rMS-RPBEl predicts that a film with its surfaces parallel to the (110) planes of AgNbZr₂ (approximately 7 Å thick) has a N(E) within ~0.2 eV of E_F of 1.361 states/eV per atom. DFT-r2SCAN gives a (11-20) slab of AlAu₆La₂ in P-3m1 (9.4 Å slab) a N(E) within ~0.2 eV of E_F of 0.412 states/eV per atom. MVS predicts that CHf₂ in R-3m has a N(E) within ~0.2 eV of E_F of 0.569 states/eV per atom and an average band velocity magnitude at E_F of 4.020 10⁵ m/s. DFT-PBEsol gives a film with its surfaces parallel to the (11-20) planes of iridium monoboride (IrB) (~14 Å thick, outermost Ir replaced by Ru) a N(E) within ~0.2 eV of E_F of 0.446 states/eV per atom. DFT-PBEsol gives a (100) slab of Hf₂InRh₂ in P4/mbm (11.3 Å slab) (remark: doubtful) a N(E) within ~0.2 eV of E_F of 0.499 states/eV per atom. DFT-PBEsol gives a (311) slab of L12 AuCu₃ in Pm-3m (4.5 Å slab) a N(E) within ~0.2 eV of E_F of 0.335 states/eV per atom. DFT (LDA) gives Ti2Al in P63/mmc a N(E) within ~0.2 eV of E_F of 1.168 states/eV per atom. SG4 gives a (110) slab of AgCu₆ in Immm (8.4 Å slab) a N(E) within ~0.2 eV of E_F of 0.324 states/eV per atom. r2SCAN+SOC gives Hf2MoRu in P4/mmm a N(E) within ~0.2 eV of E_F of 0.765 states/eV per atom and an average band velocity magnitude at E_F of 5.365 10⁵ m/s. DFT-HSE06 predicts that a (010) slab of CSi₃Sn₂ in Cm (5.8 Å slab) has a N(E) within ~0.2 eV of E_F of 0.239 states/eV per atom. DFT (LDA) gives a (110) slab of Cu₂MoTi₃ in P4/mmm (6.7 Å slab) a N(E) within ~0.2 eV of E_F of 1.322 states/eV per atom. DFT-r2SCAN gives a (001) slab of Ca₂IrSr in Cmcm (18.4 Å slab) a N(E) within ~0.2 eV of E_F of 0.471 states/eV per atom. SCAN+rVV10 predicts that a (10-10) slab of C₂NZr₃ in P-3m1 (11.4 Å slab) has a N(E) within ~0.2 eV of E_F of 0.389 states/eV per atom. optB88-vdW predicts that a film with its surfaces parallel to the (100) planes of NbPt (approximately 9 Å thick) has a N(E) within ~0.2 eV of E_F of 1.042 states/eV per atom. DFT-r2SCAN gives a (10-11) slab of Al₂C₂La in P-3m1 (8.2 Å slab) a N(E) within ~0.2 eV of E_F of 0.258 states/eV per atom. DFT-r2SCAN gives a (010) film of Ca3YZr2N6 (about 10 Å thick ({11-20} on the underlying hexagonal axes), with Mg for the outermost Ca) a N(E) within ~0.2 eV of E_F of 0.639 states/eV per atom. DFT-PBEsol predicts that a film with its surfaces parallel to the (001) planes of AuO₃Ra₂ (approximately 13 Å thick, indexed in the unit cell of the ordered structure) has a N(E) within ~0.2 eV of E_F of 0.070 states/eV per atom. DFT-PBEsol predicts that a film with its surfaces parallel to the (110) planes of Au₂Nb₃ (~10 Å thick, outermost Nb replaced by V) has a N(E) within ~0.2 eV of E_F of 0.787 states/eV per atom. MS-B86bl predicts that CSi₇ in C2/m has a N(E) within ~0.2 eV of E_F of 0.376 states/eV per atom. DFT-PBEsol predicts that a (001) slab of C₂OTi₆ in P4₂/mnm (18.3 Å slab) has a N(E) within ~0.2 eV of E_F of 0.730 states/eV per atom. DFT (LDA) predicts that a (10-10) slab of Mo₂Zn in P-3m1 (7.7 Å slab) has a N(E) within ~0.2 eV of E_F of 0.910 states/eV per atom. DFT (LDA) predicts that a (11-20) slab of Ir₂Rh₇ in P-31m (7.0 Å slab) (remark: doubtful) has a N(E) within ~0.2 eV of E_F of 1.568 states/eV per atom. DFT-r2SCAN predicts that a (110) slab of Cu₄Ni in I4/m (7.9 Å slab) has a N(E) within ~0.2 eV of E_F of 0.471 states/eV per atom. r2SCAN+rVV10 predicts that the (110) surface of Sc5Co4Pd in P4/mmm (8.7 Å film) has a N(E) within ~0.2 eV of E_F of 0.835 states/eV per atom. optPBE-vdW gives the (010) surface of Ta3Nb2C5 in Immm (8.9 Å film) a N(E) within ~0.2 eV of E_F of 0.331 states/eV per atom. DFT-HSE06 gives a (110) slab of Ag₃La₅ in P4/mmm (13.3 Å slab) a N(E) within ~0.2 eV of E_F of 0.835 states/eV per atom. DFT (LDA) gives a (10-10) slab of Cu₂IrMg₃ in P-3m1 (7.6 Å slab) (remark: doubtful) a N(E) within ~0.2 eV of E_F of 0.347 states/eV per atom. DFT-HSE06 gives AgCu₉ in Cmmm a N(E) within ~0.2 eV of E_F of 0.223 states/eV per atom. DFT-PBEsol gives a (110) slab of Ga₂MnPd in P4/mmm (7.9 Å slab) a N(E) within ~0.2 eV of E_F of 0.539 states/eV per atom, a spin polarization around the Fermi energy of -15.83 % and a maximum spin magnetic moment on a single atom of 3.017 μB. DFT-HSE06 gives a (11-20) slab of LaPSY in R3m (8.1 Å slab) a N(E) within ~0.2 eV of E_F of 0.385 states/eV per atom. HSE12 gives the (11-20) surface of Sc4Zn3Al in R-3m (7.0 Å film) a N(E) within ~0.2 eV of E_F of 0.577 states/eV per atom. BLYP gives a (010) slab of As₂Ni₃Sb₂ in P2₁/c (12.7 Å slab) a N(E) within ~0.2 eV of E_F of 0.618 states/eV per atom.